DFT results

* 4H-SiC (P63mc), W on Si's site, 4H polytype, charge -1, spin 3/2, on the hexagonal site of Si, about C3v symmetry: DD-PBE0 on HSE06 geometries sum of C atomic spin populations 0.61 electrons, sum of Si atomic spin populations 0.80 electrons, sum of W atomic spin populations 1.59 electrons